Formula & Symmetry & Functional & E_f [eV per atom] \\
\hline
Nd2PdAs2 & No. 194 & r²SCAN & -1.5 \\
FeB-type LaCu & - & r²SCAN & -0.2 \\
Sc2WB6 & No. 166 & GGA-PBE & -0.8 \\
praseodymium cobaltite & No. 167 & r2SCAN+U & -2.5 \\
orthorhombic inverse perovskite Ca3GeO & No. 62 & GGA-PBE & -1.6 \\
TlVF3 & Pm-3m & r2SCAN+rVV10 & -2.7 \\
Cs3VCO8 & No. 8 & GGA-PBE & -1.7 \\
sodium lanthanum sulfide & No. 166 & r2SCAN+rVV10 & -2.1 \\
CsCuO & No. 63 & GGA-PBE & -1.0 \\
NaCuSb & No. 194 & r²SCAN & -0.2 \\
ordered Rb0.5Li0.5AuTe & No. 67 & r2SCAN+rVV10 & -0.7 \\
ThSiF8 & No. 38 & r2SCAN+rVV10 & -3.9 \\
ordered Cs0.5K0.5Sn & No. 15 & r²SCAN & -0.4 \\
Fr2NaAcCl6 & No. 225 & HSE & -2.3 \\
BaEuSiO4 & No. 8 & GGA-PBE & -2.9 \\
ordered K0.5Na2.5Bi & No. 123 & r2SCAN+rVV10 & -0.5 \\